{"compound": "LaNi2BiAs", "space_group": "P4/nmm", "method": "PBEsol", "wavenumber of the lowest-lying optical phonon at the Brillouin zone centre (negative if imaginary) [cm⁻¹]": -30.09}
{"compound": "CoCu6", "space_group": "R-3m", "method": "PBEsol", "wavenumber of the lowest-lying optical phonon at the Brillouin zone centre (negative if imaginary) [cm⁻¹]": 53.16}